Formula & Case & Theory & Remark & Result \\
\hline
the reaction C2H5* → CH3CH* + H* on Al-terminated Al3Ta(110) & - & harmonic transition-state theory on optB88-vdW//rev-vdW-DF2 & the same calculation in rev-vdW-DF2 missed its lab check on barriers & log10 of the forward rate constant in s⁻¹ (200 °C) -4.2; log10 of the forward rate constant in s⁻¹ (300 °C) -1.3; log10 of the forward rate constant in s⁻¹ (400 °C) 0.7; log10 of the backward rate constant in s⁻¹ (300 °C, per site at unit coverages) 3.4 \\
cyclo[C(CH2CH3)CH2CH2CHCHCH]* + * → cyclo[C(CH2CH3)CH2CHCHCHCH]* + H* over Mo(111) & - & harmonic transition-state theory on RPBE//rev-vdW-DF2 & - & log10 of the forward rate constant in s⁻¹ (200 °C) 9.9; log10 of the forward rate constant in s⁻¹ (300 °C) 10.5; log10 of the forward rate constant in s⁻¹ (400 °C) 10.8; log10 of the backward rate constant in s⁻¹ (300 °C, per site at unit coverages) 7.5; log10 of the reaction probability per collision from the gas (300 °C) -1.4 \\
HCHO* dissociation to CH2* + O* at the (211) surface of iridium & - & harmonic transition-state theory on rev-vdW-DF2 & this method missed its lab check on barriers & log10 of the forward rate constant in s⁻¹ (200 °C) 3.4; log10 of the forward rate constant in s⁻¹ (300 °C) 5.1; log10 of the forward rate constant in s⁻¹ (400 °C) 6.4; log10 of the backward rate constant in s⁻¹ (300 °C, per site at unit coverages) -1.2; log10 of the reaction probability per collision from the gas (300 °C) 0.0 \\
surface reaction CH3C(CH3)CH3(a) → CH3C(CH2)CH3(a) + H(a) on the N termination of ε-TaN(10-11) & - & harmonic transition-state theory on optB88-vdW//rev-vdW-DF2 & the same calculation in rev-vdW-DF2 missed its lab check on barriers & log10 of the forward rate constant in s⁻¹ (200 °C) 12.5; log10 of the forward rate constant in s⁻¹ (300 °C) 12.6; log10 of the forward rate constant in s⁻¹ (400 °C) 12.7; log10 of the backward rate constant in s⁻¹ (300 °C, per site at unit coverages) 2.5 \\
the reaction CHCHCHCCH* + O* → CHCCHCHC* + OH* on Ru(10-11) & - & harmonic transition-state theory on rev-vdW-DF2 & this method missed its lab check on barriers & log10 of the forward rate constant in s⁻¹ (200 °C, per site at unit coverages) 1.6; log10 of the forward rate constant in s⁻¹ (300 °C, per site at unit coverages) 3.6; log10 of the forward rate constant in s⁻¹ (400 °C, per site at unit coverages) 5.0; log10 of the backward rate constant in s⁻¹ (300 °C, per site at unit coverages) 5.1 \\
reaction Cu(vtms)* → Cu* + vtms* on Al-terminated θ-CuAl2(001) & vtms: vinyltrimethylsilane, SiC5H12 & harmonic transition-state theory on RPBE//rev-vdW-DF2 & the saddle has no imaginary mode on a rigid slab; the surface itself rearranges & log10 of the forward rate constant in s⁻¹ (200 °C) 6.0; log10 of the forward rate constant in s⁻¹ (300 °C) 6.9; log10 of the forward rate constant in s⁻¹ (400 °C) 7.6 \\
the reaction CH3CHCH* → CH2CHCH* + H* on Al/Co-terminated CoAl(110) & - & harmonic transition-state theory on RPBE//rev-vdW-DF2 & may include the slab's own magnetism & log10 of the forward rate constant in s⁻¹ (200 °C) 3.0; log10 of the forward rate constant in s⁻¹ (300 °C) 4.7; log10 of the forward rate constant in s⁻¹ (400 °C) 5.8; log10 of the backward rate constant in s⁻¹ (300 °C, per site at unit coverages) 4.8 \\
the reaction HCHO* → HCO* + H* on Si-terminated hexagonal MoSi2(10-11) & - & harmonic transition-state theory on rev-vdW-DF2 & this method missed its lab check on barriers & log10 of the forward rate constant in s⁻¹ (200 °C) 3.9; log10 of the forward rate constant in s⁻¹ (300 °C) 5.4; log10 of the forward rate constant in s⁻¹ (400 °C) 6.5; log10 of the backward rate constant in s⁻¹ (300 °C, per site at unit coverages) 5.6; log10 of the reaction probability per collision from the gas (300 °C) 0.0 \\
the reaction WOBr2* → WBr2* + O* on W(110) & - & harmonic transition-state theory on r²SCAN+rVV10//rev-vdW-DF2 & the same calculation in rev-vdW-DF2 missed its lab check on barriers & log10 of the forward rate constant in s⁻¹ (200 °C) 9.5; log10 of the forward rate constant in s⁻¹ (300 °C) 10.0; log10 of the forward rate constant in s⁻¹ (400 °C) 10.3; log10 of the backward rate constant in s⁻¹ (300 °C, per site at unit coverages) 1.6 \\
NH2* → NH* + H* step on the Si-terminated IrSi(011) slab (axes b < a < c) & - & harmonic transition-state theory on RPBE//rev-vdW-DF2 & - & log10 of the forward rate constant in s⁻¹ (200 °C) -5.6; log10 of the forward rate constant in s⁻¹ (300 °C) -2.5; log10 of the forward rate constant in s⁻¹ (400 °C) -0.3; log10 of the backward rate constant in s⁻¹ (300 °C, per site at unit coverages) 8.7 \\
dissociation of SiCl2N(C(CH3)(NCH(CH3)2))(CH(CH3)2)* into iPr-amd* and SiCl2* on Ni-terminated δ-Ni2Si(100) (b < a < c setting) & iPr-amd: N,N'-diisopropylacetamidinate & harmonic transition-state theory on r²SCAN+rVV10//rev-vdW-DF2 & the same calculation in rev-vdW-DF2 missed its lab check on barriers & log10 of the forward rate constant in s⁻¹ (200 °C) 7.0; log10 of the forward rate constant in s⁻¹ (300 °C) 7.9; log10 of the forward rate constant in s⁻¹ (400 °C) 8.6; log10 of the backward rate constant in s⁻¹ (300 °C, per site at unit coverages) 5.7 \\
loss of one I atom from adsorbed Al(CH3)I to the surface, forming Al(CH3)* and I*, on Al-terminated Al3Ti(110) & - & harmonic transition-state theory on optB88-vdW//rev-vdW-DF2 & the same calculation in rev-vdW-DF2 missed its lab check on barriers & log10 of the forward rate constant in s⁻¹ (200 °C) 11.8; log10 of the forward rate constant in s⁻¹ (300 °C) 11.9; log10 of the forward rate constant in s⁻¹ (400 °C) 12.0; log10 of the backward rate constant in s⁻¹ (300 °C, per site at unit coverages) 12.3 \\
the reaction Al(CH3)2Cl* → Al(CH3)2* + Cl* on Ni(111) & - & harmonic transition-state theory on r²SCAN+rVV10//rev-vdW-DF2 & the same calculation in rev-vdW-DF2 missed its lab check on barriers; a bond is so stretched that an adsorbate may be little more than its pieces; a pose with a barely broken bond is lower; the path may not begin at the reactant's pose; it probably has a faster way to split & log10 of the forward rate constant in s⁻¹ (200 °C) 12.2; log10 of the forward rate constant in s⁻¹ (300 °C) 12.2; log10 of the forward rate constant in s⁻¹ (400 °C) 12.2 \\
surface reaction CH3CH2CH2CH_ads → CH3CH2CH2C_ads + H_ads on NiAl(110), Al/Ni termination & - & harmonic transition-state theory on RPBE//rev-vdW-DF2 & - & log10 of the forward rate constant in s⁻¹ (200 °C) 11.2; log10 of the forward rate constant in s⁻¹ (300 °C) 11.6; log10 of the forward rate constant in s⁻¹ (400 °C) 12.0; log10 of the backward rate constant in s⁻¹ (300 °C, per site at unit coverages) 7.6 \\
the reaction Si2H6* + Cl* → SiH3SiH2* + HCl* on Si-terminated Mo3Si(110) & - & harmonic transition-state theory on r²SCAN+rVV10//rev-vdW-DF2 & the same calculation in rev-vdW-DF2 missed its lab check on barriers; an adsorbate has partly split & log10 of the forward rate constant in s⁻¹ (200 °C, per site at unit coverages) 8.6; log10 of the forward rate constant in s⁻¹ (300 °C, per site at unit coverages) 9.3; log10 of the forward rate constant in s⁻¹ (400 °C, per site at unit coverages) 9.9; log10 of the backward rate constant in s⁻¹ (300 °C, per site at unit coverages) 12.1 \\
Al–Cl bond cleavage (Al(N(CH3)2)3Cl* → Al(N(CH3)2)3* + Cl*) on the Al termination of γ-TiAl(110) & - & harmonic transition-state theory on optB88-vdW//rev-vdW-DF2 & the same calculation in rev-vdW-DF2 missed its lab check on barriers & log10 of the forward rate constant in s⁻¹ (200 °C) 3.8; log10 of the forward rate constant in s⁻¹ (300 °C) 5.5; log10 of the forward rate constant in s⁻¹ (400 °C) 6.8; log10 of the backward rate constant in s⁻¹ (300 °C, per site at unit coverages) 5.6 \\